First-principles data

[DFT (PBEsol)] tetragonal Hf₅BN₄ (I4/m): volume = 11.8 Å^3/atom
[r²SCAN+rVV10] orthorhombic PbCa₂O₄ (Pbam): bulk modulus B = 122 GPa
[r2SCAN meta-GGA] monoclinic V₁₅AsP₆₄ (C2) (remark: the magnetic order is undecided): site magnetic moment (max.) = 1.70 Bohr magnetons, μ_0M_s = 0.02 T, abs(P(EF)) = 27 %
[r²SCAN+rVV10] orthorhombic PrGeBi (Cmcm): mean E_vac for a set of vacancies = 1.40 eV
[optB86b-vdW] monoclinic PbGe₂As₃ (C2/m): total magnetic moment per atom = 0.00 μB/atom
[a fit to the RPA's screening (on r²SCAN's bands)] GaN: range-separation parameter μ = 1.42 Å⁻¹
[r2SCAN meta-GGA] orthorhombic PdNd₂O₄ (Cmce), (110) facet: surface energy per unit area = 1.37 J/m2
[rev-vdW-DF2] trigonal Nb₂C (P3̄m1): calculated Eg = 0.00 eV [expt.: NbC0.5 (alloy, orthorhombic): band gap 0 eV (a metal, no gap)]
[r2SCAN meta-GGA] triclinic Ra₂As₂O₇ (P1̄): volume = 17.7 Å^3/atom
[HSE06, as a correction to r²SCAN+rVV10] CdZn2Te2Se (Cc), (010) surface: HSE06 depth of the valence band maximum below the vacuum level = 5.70 eV, HSE06 electron affinity of the most stable surface = 3.73 eV
[r2SCAN meta-GGA] orthorhombic PtY₃ (Pnma): ΔHf = -0.76 eV atom⁻¹
[r²SCAN+rVV10] Hg2Cd2ZnTe5 (I-4m2), interstitial Br: effective volume of one added bromine atom = 24.4 Å^3, net cell magnetic moment change ΔM for one added Br atom = 0.00 Bohr magnetons
[r2SCAN meta-GGA] orthorhombic IrZrAs (Pnma), (210) facet: surface energy per unit area = 1.20 J/m2
[r²SCAN+D3] hexagonal AlS (P6₃/mmc), orbitals: Al S: energy per unit area required to peel a layer from the bulk = 16.0 meV/Å², Al s contribution to the monolayer valence band maximum = 10 %, proportion of aluminum p states at the top of the valence band of a free-standing single layer = 25 %, S s contribution to the monolayer valence band maximum = 0.00 %, proportion of sulfur p states at the top of the valence band of a free-standing single layer = 62 %, monolayer CBM Al(s) fraction = 5 %
[r2SCAN meta-GGA] triclinic Zr₈ZnY₇N₁₆ (P1̄): total magnetic moment per atom = 0.00 μB/atom
[r2SCAN meta-GGA] triclinic TaZr₈Y₇N₁₆ (P1̄): total magnetic moment per atom = 0.00 μB/atom